{"compound": "KMnCl3·2H2O", "space_group": "P-1", "method": "r2SCAN+U", "electron effective mass at 20° from the normal to the bc plane [m_0]": 0.40, "effective mass mn* for electrons 20° away from the c axis [m_0]": 0.42, "effective mass of electrons (18° from the normal to the a–c plane) [m_0]": 0.46}
{"compound": "sodium titanium oxide NaTiO2", "space_group": "C2/m, #12", "method": "r2SCAN+U", "electron effective mass me* along the a direction [m_0]": 1.7, "electron effective mass me* along the b direction [m_0]": 3.5, "electron effective mass perpendicular to the ab plane [m_0]": 11}